{"compound": "tetragonal AuRuScZr", "space_group": "P4mm", "method": "HSE06", "remark": "doubtful: it includes the strain energy of another functional's geometry", "ΔHf [eV atom⁻¹]": -0.76}
{"compound": "tetragonal HfLaRh₂", "space_group": "P4/mmm", "method": "HISS", "calculated band gap [eV]": 0.00}